First-principles data

HSE06 hybrid DFT run on wurtzite GaN in P63mc, interstitial Au, charge 0, spin 1/2, about C1 symmetry, nucleus: Ga with 4 N at 1.93 to 1.95 Å, 4.92 Å from the atom with the most spin finished: ⁶⁹Ga nuclear quadrupole coupling eQV_zz/h = 2.77 MHz, quadrupole asymmetry parameter = 0.86, Voronoi spin population of the atom = 0.010 electrons, s-orbital spin population in the atom's PAW sphere = 0.005 electrons, atomic p spin population ρ_p (PAW sphere) = 0.006 electrons, d-orbital spin population in the atom's PAW sphere = 0.001 electrons